DFT-r2SCAN gives Mg<sub>4</sub>ZrPt<sub>5</sub> (space group P4/mmm, no. 123) an elastic stiffness C11 of 194 GPa, an elastic stiffness C12 of 93.6 GPa, an elastic stiffness C13 of 122 GPa, an elastic stiffness C33 of 159 GPa, an elastic stiffness C44 of 87.8 GPa and an elastic stiffness C66 of 67.2 GPa.
DFT-r2SCAN gives Ru<sub>2</sub>TiGa (space group P4/mmm, no. 123) an elastic stiffness C11 of 353 GPa, an elastic stiffness C12 of 182 GPa, an elastic stiffness C13 of 156 GPa, an elastic stiffness C33 of 381 GPa, an elastic stiffness C44 of 102 GPa and an elastic stiffness C66 of 112 GPa.
r2SCAN+rVV10 gives CsK2Cu3As2 (space group R-3m) an elastic stiffness C11 of 46.6 GPa, an elastic stiffness C12 of 16.0 GPa, an elastic stiffness C13 of 22.1 GPa, an elastic stiffness C33 of 48.1 GPa, an elastic stiffness C44 of 22.1 GPa and an elastic stiffness C14 of -7.2 GPa.
DFT-r2SCAN gives SrPt<sub>2</sub>GaSn (space group P2<sub>1</sub>/m, no. 11) (remark: elastically unstable) an elastic stiffness C11 of 129 GPa, an elastic stiffness C12 of 67.3 GPa, an elastic stiffness C13 of 95.7 GPa, an elastic stiffness C22 of 139 GPa, an elastic stiffness C23 of 92.3 GPa and an elastic stiffness C33 of 116 GPa.